Crystal, Space group, Theory, Highest Γ-point phonon frequency of the simulation cell [1/cm]
orthorhombic Cs₂AgAuI₃Cl₃, Fmm2, MACE-MPA-0+D3(BJ) (machine-learned potential), 297.7
rhombohedral ordered Na₀.₅Li₀.₅BiO₃, R32, AM05, 582.0